Simulation summary

Lu₄RhCd (F4̄3m, no. 216) by r²SCAN -> volume 24 Å³/atom
Na₂CdO₂ (Cc, no. 9) by HSE -> calculated band gap 1.9 eV
Cd(OH)₂·4H₂O (P1, no. 1) by r²SCAN+rVV10 -> energy of formation -1.1 eV/atom
Rb₂Pb₂O₃ (R32, no. 155) by r²SCAN+rVV10 -> net moment 0.0 μB/atom
KBaInP2 (Cmc21) by GGA-PBE -> volume 32 Å³/atom
K2FeSbSe4 (C2/m) by r²SCAN+rVV10 -> largest atomic moment 3.33 μB, magnetisation 0.00 T, lead of parallel spins over the best other order -570 meV per magnetic atom
MnB2O4 (C2221) by r²SCAN+U -> largest atomic moment 4.25 μB, magnetisation 0.00 T, lead of parallel spins over the best other order -7.6 meV per magnetic atom
RaMnO(BO3) (P21/m) by r²SCAN+U+rVV10 -> calculated band gap 1.9 eV
V5Al3N (P63/mcm) by r²SCAN -> largest atomic moment 1.27 μB, magnetisation 0.00 T, size of the spin polarisation at Fermi level 0.0 %
CrVBO₇ (P1, no. 1), no spin by r²SCAN+U -> density 2.68 g/cm³
Li₂CaI₄ (I4̄, no. 82) by r²SCAN+rVV10 -> energy of formation -1.5 eV/atom
Ta2O3 (R-3), no spin by GGA-PBE -> energy of formation -2.4 eV/atom
FeCrO₃ (R3c, no. 161) by r²SCAN+U -> largest atomic moment 3.89 μB, magnetisation 0.00 T, lead of parallel spins over the best other order -140.2 meV per magnetic atom
KLi2TaO4 (Ama2), gap: HSE06, wavelength: 589, thickness: 500 by r²SCAN with independent particles and HSE06's gap, at 589 nm -> refractive index at 589 nm 1.73, birefringence at 589 nm 0.013
KAlTe₂ (I4̄2d, no. 122) by HSEsol -> volume 35 Å³/atom
Fe2BrF5 (Amm2) by r²SCAN+U -> largest atomic moment 4.01 μB, magnetisation 0.00 T, lead of parallel spins over the best other order -104 meV per magnetic atom